First-principles data

C6H3Ag2ClO4S [P21/c, no. 14] was studied in r2SCAN+rVV10, where its calculated VBM–CBM gap equals 2.14 eV.
Within hybrid DFT (HSE06), Zr2ON2 [P1] is found to have a calculated VBM–CBM gap of 2.82 eV.
Ag8Zn4In [C2/m, no. 12] was studied in DFT (r2SCAN), where its calculated VBM–CBM gap equals 0.00 eV.
Within DFT (r2SCAN), Sr3RhAu [P21/c] is found to have a calculated VBM–CBM gap of 0.00 eV.
Li2HgSI2 [Cmc21, no. 36] was studied in r2SCAN+rVV10, where its calculated VBM–CBM gap equals 3.39 eV.
Within r2SCAN+rVV10, Na4Ca2SnP4 [Cc, no. 9] is found to have a calculated VBM–CBM gap of 1.12 eV.
Y2MgSe4 [Fd-3m, no. 227] was studied in GW (G0W0@r2SCAN), where its calculated VBM–CBM gap equals 2.98 eV.
La3MnSe6 [Cmc21, no. 36] was studied in hybrid DFT (HSE06), where its calculated VBM–CBM gap equals 0.00 eV.